[HSE06 on r2SCAN geometries] B-doped SiGe (F-43m, 8.7×10²⁰ cm⁻³, 3.7% of Si sites substituted), periodically doped ordered alloy, neutral impurities, r2SCAN cell parameters from before doping, excluding SOC (remark: this method missed its lab check): computed E_g(doped) − E_g(undoped), taken between host-like band edges = -0.050 eV
[LAK on r2SCAN geometries] phosphorus-doped 4H-SiC (P6_3mc) containing 1.3×10²¹ cm⁻³ of substitutional P_Si (2.78% of that sublattice), ordered array of neutral impurities on quasi-cubic (k) sites, 4 nearest-neighbor C, pure host's r2SCAN lattice, local symmetry 3m, spin-orbit coupling neglected (remark: the same calculation in HSE06 missed its lab check; another form is close in energy, and other methods may prefer it): computed E_g(doped) − E_g(undoped), taken between host-like band edges = -0.044 eV
[TASK on r2SCAN geometries] InP (F-43m) with Si on 3.7% of the In sites (7.3×10²⁰ cm⁻³), periodic array of neutral dopants, at the undoped r2SCAN+rVV10 lattice, no spin-orbit coupling (remark: the same calculation in HSE06 missed its lab check): computed E_g(doped) − E_g(undoped), taken between host-like band edges = -0.196 eV
[HSE06 on r2SCAN geometries] 3C polytype of SiC (F-43m) with antimony substituting for 3.12% of the silicon at a dopant density of 1.5×10²¹ cm⁻³, neutral dopants arranged periodically, fixed undoped r2SCAN cell, without spin-orbit interaction (remark: this method missed its lab check): computed E_g(doped) − E_g(undoped), taken between host-like band edges = -0.060 eV
[TASK on r2SCAN geometries] C2/m β-Ga2O3 with 1.67% Hf substitution on the Ga sublattice (6.3×10²⁰ dopants/cm³), periodically repeated neutral dopants, site with 6 O neighbors, r2SCAN lattice constants of the pristine host, no SOC (remark: the same calculation in HSE06 missed its lab check): computed E_g(doped) − E_g(undoped), taken between host-like band edges = 0.028 eV
[TASK on r2SCAN geometries] crystalline InGaZnO4 (R3m) at a substitutional Tl doping level of 1.4×10²¹/cm³ (In-site fraction 11.1%), host crystal with unmixed Ga and Zn layers at its undoped r2SCAN lattice constants, regularly spaced neutral dopants, without spin-orbit effects (remark: the same calculation in HSE06 missed its lab check): computed E_g(doped) − E_g(undoped), taken between host-like band edges = -0.227 eV
[r2SCAN meta-GGA] boron-doped 4H-SiC (P6_3mc) containing 1.0×10²¹ cm⁻³ of substitutional B_C (2.08% of that sublattice), ordered array of neutral impurities on quasi-cubic (k) sites, 4 nearest-neighbor Si, pure host's r2SCAN lattice, local symmetry 3m, spin-orbit coupling neglected (remark: the same calculation in HSE06 missed its lab check; another form is close in energy, and other methods may prefer it): computed E_g(doped) − E_g(undoped), taken between host-like band edges = -0.134 eV
[r2SCAN meta-GGA] Ge-doped GaN (P63mc, 6.25% of Ga sites substituted, 2.7×10²¹ cm⁻³), neutral dopants arranged periodically, fixed undoped r2SCAN cell, without spin-orbit interaction (remark: the same calculation in HSE06 missed its lab check): computed E_g(doped) − E_g(undoped), taken between host-like band edges = -0.189 eV
[TASK on r2SCAN geometries] SnO2 (P42/mnm) with H on 1.56% of the O sites (8.6×10²⁰ cm⁻³), periodic array of neutral dopants, at the undoped r2SCAN lattice, no spin-orbit coupling (remark: the same calculation in HSE06 missed its lab check): computed E_g(doped) − E_g(undoped), taken between host-like band edges = 0.158 eV
[HSE06 on r2SCAN geometries] SiC (polytype 4H, P63mc) with 7.6×10²⁰ cm⁻³ of As impurities at 1.56% occupancy of the C sublattice, neutral dopants periodically arranged on hexagonal sites (4 Si neighbors, symmetry 3m), undoped lattice constants from r2SCAN, SOC omitted (remark: this method missed its lab check; another form is close in energy, and other methods may prefer it): computed E_g(doped) − E_g(undoped), taken between host-like band edges = -0.129 eV
[LAK on r2SCAN geometries] SiGe:Tl (F-43m, [Tl] = 1.5×10²¹ cm⁻³, 6.25% of the Si sublattice), periodically doped ordered alloy, neutral impurities, r2SCAN cell parameters from before doping, excluding SOC (remark: the same calculation in HSE06 missed its lab check): computed E_g(doped) − E_g(undoped), taken between host-like band edges = -0.272 eV
[HSE06 on r2SCAN geometries] indium-doped 4H-SiC (P6_3mc) containing 1.3×10²¹ cm⁻³ of substitutional In_C (2.78% of that sublattice), neutral dopants periodically arranged on hexagonal sites (4 Si neighbors, symmetry 3m), undoped lattice constants from r2SCAN, SOC omitted (remark: not checked against measurements; another form is close in energy, and other methods may prefer it): computed E_g(doped) − E_g(undoped), taken between host-like band edges = 0.190 eV